compound & symmetry & method & result \\
\hline
CuPtBa$_{2}$ & R3m, No. 160 & optB86b-vdW & magnetic moment per atom 0.00 μB per atom \\
LaPd3Se4 & Pm-3n & DFT (r2SCAN) & magnetic moment per atom 0.00 μB per atom \\
Al$_{3}$LaSrO$_{7}$ & Cmm2, No. 35 & DFT (r2SCAN) & mean atomic volume 13.6 Å3/atom \\
Ti$_{2}$SiN & P6$_{3}$/mmc, No. 194 & DFT (r2SCAN) & λ × mean-squared phonon energy from r2SCAN (SOC correction included, if any) 446 meV²; ω$_{log}$ (r2SCAN, with any SOC correction) 30.6 meV; clean-limit depairing current density 0.00 MA/cm² \\
MgLu$_{3}$C & Pm-3m, No. 221 & DFT (r2SCAN) & mean atomic volume 22.5 Å3/atom \\
BiTeO$_{4}$ & Cc, No. 9 & DFT (PBEsol) & B$_{0}$ 89 GPa \\
GaZn$_{2}$CuTe$_{4}$ & I-42m, No. 121 & r²SCAN+rVV10 & shear modulus 27 GPa; modulus of elasticity 69 GPa \\
ilmenite-type LiAsO$_{3}$ & - & r²SCAN+rVV10 & r2SCAN-BTE phonon thermal conductivity at 300 K, maximised over all directions 29.38 W/mK \\